Task: estimate the MACE-MPA-0 (machine-learned potential) result for FeIr5 (Cm).
Answer: volume 14.1 Å3/atom